DFT results

rev-vdW-DF2 predicts that W_2 on Si(111):CH₃, one CH₃ per outermost Si atom (lowest form found, unreacted with the surface) (remark: the same calculation in r2SCAN+rVV10 missed its lab check) has an excess energy per atom relative to the bulk metal of 5.89 eV and a per-atom atomisation energy of the adsorbed cluster into gas-phase atoms, leaving the clean slab of 2.84 eV.